Calculated properties

crystal  symmetry  case  theory  lithium uptake in atoms per formula unit
tribarium tungstate  Fm-3m  element: Li  the filling of voids (r2SCAN)  1